Computed values

We ran r2SCAN on TiCoRhIn (F-43m) and found that its shear modulus of elasticity is 72 GPa and its modulus of elasticity in tension is 189 GPa. We ran r2SCAN+U on monoclinic Ni₃IrO₅ (#12) and found that its mass per unit volume is 8.07 g/cm³ and its energy above the lowest-energy combination of other phases is 155 meV/atom. When monoclinic BiFe₂SbO₈ (#3) is calculated with r2SCAN+U, the magnetization M is 0.0 μ_B/atom. When orthorhombic YB (#63) is calculated with r2SCAN, the magnetization M is 0.0 μ_B/atom. When orthorhombic MgNpRuO₆ (#47) is calculated with r2SCAN, the mass per unit volume is 5.67 g/cm³, the energy above the lowest-energy combination of other phases is 266 meV/atom and the cohesive energy per atom is 5.42 eV/atom. When trigonal Sb₄As₂Te₃ (#156) is calculated with r2SCAN+rVV10, the mass per unit volume is 6.50 g/cm³, the energy above the lowest-energy combination of other phases is 41 meV/atom, the cohesive energy per atom is 2.79 eV/atom and the DOS at the Fermi level is 0.06 per eV per atom. We ran r2SCAN+rVV10 on CaAgBi (Pnma) and found that its cell volume per atom is 26 A^3/atom. When monoclinic CuHgO₂ (#12) is calculated with r2SCAN+U+rVV10, the cell volume per atom is 13 A^3/atom. We ran r2SCAN on orthorhombic PbZn₂O₄ (#74) and found that its cell volume per atom is 12 A^3/atom. We ran r2SCAN+rVV10 on monoclinic ZrSe₄ (#15) and found that its formation enthalpy is -0.9 eV/atom. We ran r2SCAN on monoclinic CaMgGe₂ (#12) and found that its cell volume per atom is 25 A^3/atom. When tetragonal TaMo₂O₆ (#102) is calculated with HSE06, the maximum atomic magnetic moment μ_max is 1.56 μ_B and the saturation magnetization is 0.00 T. We ran r2SCAN on hexagonal ordered K₀.₅Li₀.₅O (#194) and found that its formation enthalpy is -1.3 eV/atom. We ran r2SCAN on the (101) surface of VRh (P4/mmm) and found that its vacuum work function is 4.7 eV. We ran r2SCAN+U on CoFeSc2GaO7 (Pmma) and found that its calculated smallest direct band-gap energy E_g,dir is 1.38 eV. We ran r2SCAN on LiCa2CuSeS2 (R3m) and found that its mass per unit volume is 3.50 g/cm³, its energy above the lowest-energy combination of other phases is 25 meV/atom and its cohesive energy per atom is 4.30 eV/atom.